Calculated properties

At the DFT (r2SCAN) level, TbMgGa3 (Cmcm) shows an average formation energy E_f for a vacancy set of 1.35 eV.

According to r2SCAN+rVV10, BiAgPd₂ (Fm3̄m) has an average formation energy E_f for a vacancy set of 0.55 eV.

According to DFT (r2SCAN), TaBe3 (R-3m) has an average formation energy E_f for a vacancy set of 2.01 eV.

According to DFT (r2SCAN), Au₂Pd₃ (C2/m) has an average formation energy E_f for a vacancy set of 1.13 eV.

At the DFT (r2SCAN) level, Ga₇Cu₅Dy (Imm2) shows an average formation energy E_f for a vacancy set of 0.27 eV.

At the DFT (r2SCAN) level, Ni₁₂Fe₁₇ (I4̄3m) shows an average formation energy E_f for a vacancy set of 1.35 eV.

At the DFT (r2SCAN) level, Ni₅Si (P4/mmm) shows an average formation energy E_f for a vacancy set of 1.20 eV.

According to DFT (r2SCAN), Ru₁₄CoMn (P4/mmm) has an average formation energy E_f for a vacancy set of 2.34 eV.

At the DFT (r2SCAN) level, Ga₄Fe₅Mn (Pmmm) shows an average formation energy E_f for a vacancy set of 0.96 eV.

At the DFT (r2SCAN) level, Au₅Sr₇ (C2/m) shows an average formation energy E_f for a vacancy set of 0.91 eV.

At the DFT (r2SCAN) level, NiCoSi₄ (R3̄m) shows an average formation energy E_f for a vacancy set of 1.90 eV.

According to DFT (r2SCAN), Ga₃Fe₅Ge₂ (Cmcm) has an average formation energy E_f for a vacancy set of 0.79 eV.

At the DFT (r2SCAN) level, In₂PdLa (Cmcm) shows an average formation energy E_f for a vacancy set of 1.09 eV.

According to DFT (r2SCAN), FeNi12Sn3 (P4/mmm) has an average formation energy E_f for a vacancy set of 1.15 eV.

At the DFT (r2SCAN) level, CoTc₃ (P6₃/mmc) shows an average formation energy E_f for a vacancy set of 2.73 eV.

According to DFT (r2SCAN), Ni₉U₂Ho (R3̄m) has an average formation energy E_f for a vacancy set of 1.08 eV.